an O vacancy near the interface of HfO2 on GaN(0001), 0.8 Å into the amorphous HfO2 from interface 1, the Ga face, (0001), of GaN against HfO2, at a site bonded to 1 Ga + 2 Hf by HSE06 (remark: one site in one model; this method missed its lab check) → isotropic Ga-69 hyperfine coupling of the atom with the most spin (charge state +1) 1152.1 MHz
gallium on the aluminum site near the Al2O3/Al0.25Ga0.75N(0001) interface, Al0.25Ga0.75N(0001)/a-Al2O3, Ga face, interface 1, 4.8 Å into a-Al2O3, site coordinated by 4 O by HSE06 (remark: one site in one model; this method missed its lab check) → isotropic Ga-69 hyperfine coupling of the atom with the most spin (charge state -1) 5155.1 MHz
Ga vacancy near the interface of SiO2 on polar GaN, d = 0.6 Å from interface 1 into GaN, (0001) Ga-face of GaN abutting SiO2, NN: 3 N + 1 O by HSE06 (remark: one site in one model; the carrier is trapped on other atoms nearby; this method missed its lab check) → isotropic Ga-69 hyperfine coupling of the atom with the most spin (charge state +2) 826.8 MHz
As vacancy near the heterointerface of In0.5Ga0.5P grown pseudomorphically on GaAs(001), 4.9 Å deep in GaAs, measured from interface 1, 4-fold coordinated by Ga by HSE06 (remark: one site in one model; this method missed its lab check) → isotropic Ga-69 hyperfine coupling of the atom with the most spin (charge state 0) 1827.0 MHz